Computed values

crystal & space group & theory & remark & average electron effective mass [m_e] \\
\hline
ordered Cs$_{0.5}$Rb$_{0.5}$Br$_{4}$ & Pc, monoclinic & DFT (LDA) & doubtful & 2.29 \\